r²SCAN predicts that a V_Cu⁰ center in CuAg₇ (P4/mmm, No. 123) (Cu-rich case, periodic cell with 32 atoms) has a formation energy of 0.39 eV.

vdW-DF2 gives the Ga₄PtRu₃(101̄0) surface (R3̄m, No. 166) (4.9-Å-thick slab) a work function of 4.76 eV.